DFT results

1. In5GaP4Sb2 (P3m1, No. 156): PET-MAD-S 1.6 (machine-learned potential) (remark: without LO-TO splitting) top optical phonon 348 cm-1
2. Sb2Se2Te (R-3m, No. 166): HSE06+D3 (remark: without LO-TO splitting) top optical phonon 206 cm-1
3. Cs4IrO4 (C2/m, No. 12): vdW-DF-C09 net moment 0.33 μB/atom
4. Hf3Pd2Zn (P4mm, No. 99): GGA-PBEsol volume 17.5 Å³/atom
5. Sr2Au3Ge (R-3m, No. 166), +1.5% biaxial strain in the (0001) plane: r²SCAN volume 23.1 Å³/atom
6. In2Au4SbBi (Fmmm, No. 69): r²SCAN volume 23.7 Å³/atom
7. AgP3O6 (P2/m, No. 10): r²SCAN lowest optical phonon at the zone centre (negative if imaginary) -314.8 cm⁻¹
8. K2CoF2Br2 (C2/m, No. 12), +2% biaxial strain in the (001) plane, other dimensions held: HSE (remark: without LO-TO splitting) top optical phonon 456 cm-1